Calculated properties

| Formula | Symmetry | Theory | MFP above which phonons contribute half of κL at 600 K from the Boltzmann transport equation with r²SCAN+U [nm] | Relative weight of four-phonon processes in the scattering of heat-conducting phonons at 600 K (r2SCAN+U Boltzmann transport) [%] |
|---|---|---|---|---|
| CrVP4O14 | P1 | r2SCAN+U | 7.5 | 34.0 |